DFT results

GaAlNAs (P3m1), neutral As vacancy (next to 3 Al and 1 Ga), 32-atom cell
functional: GGA-PBEsol
density of states N(E) averaged over approximately E_F ± 0.4 eV: 0.138 states/eV per atom

Ti2VPt (Fm-3m), neutral V vacancy, 32-atom cell
functional: GGA-PBEsol
density of states N(E) averaged over approximately E_F ± 0.4 eV: 0.961 states/eV per atom
spin polarization P close to the Fermi level: -28.60 %
total magnetic moment per cell: 5.171 μ_B
maximum atom-resolved spin moment: 0.782 μ_B

TaPt3S2Se6 (Pm), P substituting for S (next to 2 Pt and 1 Ta), 1 in 6
functional: PBE+D3(BJ)
density of states N(E) averaged over approximately E_F ± 0.4 eV: 0.250 states/eV per atom

tetragonal LaPd2Si2 (I4/mmm), Al-for-Si substitution (Al_Si), +1.5% equibiaxial strain parallel to (001), Al doping level 25%
functional: LDA
density of states N(E) averaged over approximately E_F ± 0.4 eV: 0.578 states/eV per atom

MoAs (I41md), P substituting for As, under +0.5% of biaxial strain in the (001) plane, 25% P
functional: r²SCAN
density of states N(E) averaged over approximately E_F ± 0.4 eV: 0.603 states/eV per atom

C40 NbSi2 (P6422)
functional: LDA
density of states N(E) averaged over approximately E_F ± 0.4 eV: 0.325 states/eV per atom

B2 LuIr (Pm-3m), Sc-for-Lu substitution (Sc_Lu), x_Sc = 25%
functional: LAK
remark: doubtful
density of states N(E) averaged over approximately E_F ± 0.4 eV: 0.367 states/eV per atom

rhombohedral Ti2BiAlO6 (R3)
functional: r²SCAN
density of states N(E) averaged over approximately E_F ± 0.4 eV: 0.347 states/eV per atom
spin polarization P close to the Fermi level: 64.82 %
maximum atom-resolved spin moment: 0.780 μ_B

tetragonal V2CN (P4/mmm), B-for-C substitution (B_C), x_B = 25%
functional: r²SCAN
density of states N(E) averaged over approximately E_F ± 0.4 eV: 0.591 states/eV per atom

tetragonal IrPt (P4/mmm)
functional: r²SCAN
density of states N(E) averaged over approximately E_F ± 0.4 eV: 1.231 states/eV per atom
Drude plasma energy ħω_p averaged over directions: 8.819 eV
bare in-plane plasma frequency ω_p,ab: 8.597 eV
free-carrier plasma energy in the c direction: 9.247 eV
⟨ρλ⟩ (orientational average): 3.960 10⁻¹⁶ Ω m²
resistivity–mean free path product in the basal plane: 4.209 10⁻¹⁶ Ω m²

hexagonal ScAl2P3 (P-6m2)
functional: GGA-PBEsol
remark: doubtful: the average over energy may be far from the value at the Fermi level itself, and can even change the other way
density of states N(E) averaged over approximately E_F ± 0.4 eV: 0.246 states/eV per atom

tetragonal TiWAl6 (P4/mmm), vanadium-for-W substitution, 1 out of 4
functional: r²SCAN
density of states N(E) averaged over approximately E_F ± 0.4 eV: 0.253 states/eV per atom

hexagonal NbWSe4 (P-6m2)
functional: LAK
density of states N(E) averaged over approximately E_F ± 0.4 eV: 0.387 states/eV per atom

rhombohedral HfNbCN (R3m), neutral N monovacancy (V_N), 28 atoms per supercell
functional: LDA
density of states N(E) averaged over approximately E_F ± 0.4 eV: 0.338 states/eV per atom

Li4Ag2InBi (R3m)
functional: revPBE+D3(BJ)
density of states N(E) averaged over approximately E_F ± 0.4 eV: 0.254 states/eV per atom

trigonal ordered Sn0.25Ge0.75 (P3m1), neutral Ge monovacancy (V_Ge) (next to 4 Ge), 36 atoms per supercell
functional: GGA-PBE
density of states N(E) averaged over approximately E_F ± 0.4 eV: 0.218 states/eV per atom